* bixbyite In₂O₃, Zn_In–Zn_In pair, charge -1, spin 1/2, on the In site with 6 O at a mean 2.18 Å and the In site with 6 O at a mean 2.19 Å, about C1 symmetry, nucleus: In with 6 O at 2.13 to 2.25 Å, 2.25 Å from the atom with the most spin: DFT-HSE06 (remark: this charge is never the stable one; the isotropic part lacks core polarization) ¹¹⁵In hyperfine A-tensor eigenvalue with the smallest absolute value -89.8 MHz, indium-115 hyperfine tensor eigenvalue with the second-largest absolute value -91.2 MHz, largest-magnitude principal component of the indium-115 hyperfine interaction -93.2 MHz
* grain boundary diffusion of Sb along the Σ5 (310)[001] symmetric tilt grain boundary in fcc Rh: DFT-r2SCAN (remark: this method missed its lab check; may depend on the cell's width) barrier to antimony migration by an interstitial or interstitialcy mechanism along [001] 0.49 eV